Crystal	Space group	Theory	Magnetic moment [μB per atom]
YB₃O₆	C2/c, no. 15	r²SCAN	0.0